{"formula": "zinc-blende GaAs", "sg": "F-43m", "case": "Si on As's site, charge -1, Td symmetry", "xc": "HSE06 at r2SCAN's lattice", "⟨d(Si–Ga)⟩ (defect Si, 4 neighbors, 64-site cell, 1 k-point) [angstrom]": 2.375}